A random solid solution of GdDyO3 (#206) was studied in r²SCAN, where its mean magnitude of m_s(Gd) within atomic spheres, neglecting the 4f moments on Dy equals 6.85 Bohr magnetons.